PtVMoSe6 (Cm) was studied in r2SCAN+rVV10, where its near-Fermi-level density of states (DOS, window half-width ≈ 0.2 eV) equals 0.290 states/eV per atom.

UNiSn₅ intermetallic (P4/mmm) was studied in LDA, where its near-Fermi-level density of states (DOS, window half-width ≈ 0.2 eV) equals 1.421 states/eV per atom, its spin polarization near E_F equals 53.62 % and its largest local magnetic moment (spin contribution) equals 1.849 Bohr magnetons.

Ga₄Pd₂CaSrSi₂ (C2) was studied in HSE06, where its near-Fermi-level density of states (DOS, window half-width ≈ 0.2 eV) equals 0.225 states/eV per atom.

Within HISS, TaCo intermetallic (Immm) is found to have a near-Fermi-level density of states (DOS, window half-width ≈ 0.2 eV) of 0.472 states/eV per atom and an E − E(Pnma) of 83.65 meV per atom.

Ni2B (I4/mcm) (-0.5% uniaxial strain along [001]) was studied in LDA (VWN), where its near-Fermi-level density of states (DOS, window half-width ≈ 0.2 eV) equals 0.617 states/eV per atom.

Within PBEsol, Fe5Co3NiPd (Cm) (+0.75% uniaxial strain along [010]) is found to have a near-Fermi-level density of states (DOS, window half-width ≈ 0.2 eV) of 0.818 states/eV per atom, a spin polarization near E_F of -61.97 %, a largest local magnetic moment (spin contribution) of 2.771 Bohr magnetons, a strain energy per atom of 0.339 meV per atom and a uniaxial stress (+ tensile, − compressive) of 1.476 GPa.

InGeSb (P6₃mc) was studied in r2SCAN+rVV10, where its near-Fermi-level density of states (DOS, window half-width ≈ 0.2 eV) equals 0.394 states/eV per atom.

Within PBEsol, NbTaCaBaO₆ (F4̄3m) (uniaxial strain ε = +3% along [001]) is found to have a near-Fermi-level density of states (DOS, window half-width ≈ 0.2 eV) of 0.257 states/eV per atom, a strain energy per atom of 11.01 meV per atom and a uniaxial stress (+ tensile, − compressive) of 8.708 GPa.

Within WC, Sc3TaSn2 (P-3m1) is found to have a near-Fermi-level density of states (DOS, window half-width ≈ 0.2 eV) of 1.000 states/eV per atom.

Within r2SCAN-L, MnFe₂PtNi₂ intermetallic (C2/m) is found to have a near-Fermi-level density of states (DOS, window half-width ≈ 0.2 eV) of 0.671 states/eV per atom, a spin polarization near E_F of -42.17 % and a largest local magnetic moment (spin contribution) of 3.420 Bohr magnetons.

Within HSE06, cadmium ruthenium nickel carbide (CdRuNi₂C) (P4/mmm) (uniaxial strain ε = +3% along [100]) is found to have a near-Fermi-level density of states (DOS, window half-width ≈ 0.2 eV) of 0.115 states/eV per atom, a strain energy per atom of 7.871 meV per atom and a uniaxial stress (+ tensile, − compressive) of 6.900 GPa.

Within mBEEF, Nb₂Cu intermetallic (P6₃/mmc) (at 10 GPa) is found to have a near-Fermi-level density of states (DOS, window half-width ≈ 0.2 eV) of 0.817 states/eV per atom.

strontium palladium tin phosphide (SrPd₂SnP) (I4mm) was studied in MS2, where its near-Fermi-level density of states (DOS, window half-width ≈ 0.2 eV) equals 0.437 states/eV per atom.

UAgGa intermetallic (P6₃/mmc) was studied in r²SCAN, where its near-Fermi-level density of states (DOS, window half-width ≈ 0.2 eV) equals 0.712 states/eV per atom, its spin polarization near E_F equals 45.29 % and its largest local magnetic moment (spin contribution) equals 2.572 Bohr magnetons.

Within r²SCAN, barium nickel oxide (BaNiO₃) (Pm3̄m) (remark: doubtful) is found to have a near-Fermi-level density of states (DOS, window half-width ≈ 0.2 eV) of 0.942 states/eV per atom.

Within PBEsol, Fe₃CoPt₂ intermetallic (P2/m) is found to have a near-Fermi-level density of states (DOS, window half-width ≈ 0.2 eV) of 0.636 states/eV per atom, a spin polarization near E_F of -37.70 % and a largest local magnetic moment (spin contribution) of 2.780 Bohr magnetons.

barium lanthanum palladium arsenide (BaLaPd₂As₂) (P3̄m1) was studied in LDA, where its near-Fermi-level density of states (DOS, window half-width ≈ 0.2 eV) equals 0.290 states/eV per atom.

lanthanum bismuth selenide (La₃BiSe₂) (P3̄m1) (at 1 GPa) was studied in PBEsol, where its near-Fermi-level density of states (DOS, window half-width ≈ 0.2 eV) equals 0.474 states/eV per atom.

Within r²SCAN, yttrium nickel phosphide (YNi₂P₂) (Fddd) (same cell size and shape as YNi₂B₂) is found to have a near-Fermi-level density of states (DOS, window half-width ≈ 0.2 eV) of 0.343 states/eV per atom.

BaAgIn₆ intermetallic (P4/mmm) was studied in BEEF-vdW, where its near-Fermi-level density of states (DOS, window half-width ≈ 0.2 eV) equals 0.306 states/eV per atom.

TiMnCo4 (F-43m) was studied in AM05, where its near-Fermi-level density of states (DOS, window half-width ≈ 0.2 eV) equals 1.190 states/eV per atom, its spin polarization near E_F equals -38.72 % and its largest local magnetic moment (spin contribution) equals 3.175 Bohr magnetons.

Within rMS-RPBEl, MnFe₄Co₂Ni intermetallic (I4/mmm) is found to have a near-Fermi-level density of states (DOS, window half-width ≈ 0.2 eV) of 0.689 states/eV per atom, a spin polarization near E_F of -35.93 % and a largest local magnetic moment (spin contribution) of 2.761 Bohr magnetons.

PbTe (Pm-3m) (at 4.5 GPa) was studied in r²SCAN, where its near-Fermi-level density of states (DOS, window half-width ≈ 0.2 eV) equals 0.571 states/eV per atom and its avg. Fermi velocity v_F equals 6.628 10⁵ m/s.

Within PBEsol, hafnium aluminum gallium nitride (Hf₆AlGaN₂) (Amm2) (uniaxial strain ε = +1.6% along [001]) is found to have a near-Fermi-level density of states (DOS, window half-width ≈ 0.2 eV) of 0.473 states/eV per atom, a strain energy per atom of 2.159 meV per atom and a uniaxial stress (+ tensile, − compressive) of 2.679 GPa.

MoPtGa intermetallic (Cmmm) (uniaxial ε_[100] = +2%, ε_⊥ = 0) was studied in HSE06 (remark: doubtful: it relaxed to a cell whose proportions differ from the given one's by over 8%), where its near-Fermi-level density of states (DOS, window half-width ≈ 0.2 eV) equals 0.284 states/eV per atom, its strain energy per atom equals 4.213 meV per atom and its uniaxial stress (+ tensile, − compressive) equals 4.267 GPa.

Within vdW-DF-C09, yttrium cobalt platinum silicide (Y₂CoPt₃Si₄) (P4̄m2) is found to have a near-Fermi-level density of states (DOS, window half-width ≈ 0.2 eV) of 0.465 states/eV per atom, a spin polarization near E_F of 7.65 % and a largest local magnetic moment (spin contribution) of 0.689 Bohr magnetons.

calcium gold gallium germanide (Ca₂Au₄GaGe₃) (P4̄m2) (uniaxial ε_[001] = +1%, ε_⊥ = 0) was studied in TPSS, where its near-Fermi-level density of states (DOS, window half-width ≈ 0.2 eV) equals 0.408 states/eV per atom.

Within vdW-DF-cx, NbHfS₃Te (P3m1) (uniaxial strain ε = -1.5% along [11̄00]) is found to have a near-Fermi-level density of states (DOS, window half-width ≈ 0.2 eV) of 0.562 states/eV per atom.

niobium vanadium silicide (NbV₂Si₆) (C222) was studied in r²SCAN, where its near-Fermi-level density of states (DOS, window half-width ≈ 0.2 eV) equals 0.466 states/eV per atom.

Within LDA, Zr₃Rh₂Cu intermetallic (P4/mmm) is found to have a near-Fermi-level density of states (DOS, window half-width ≈ 0.2 eV) of 0.818 states/eV per atom.

hafnium aluminum germanide (HfAlGe) (Cmcm) was studied in MS2, where its near-Fermi-level density of states (DOS, window half-width ≈ 0.2 eV) equals 0.423 states/eV per atom.

Within LDA, SnSc₄AsTe₂ (P2/m) is found to have a near-Fermi-level density of states (DOS, window half-width ≈ 0.2 eV) of 0.390 states/eV per atom.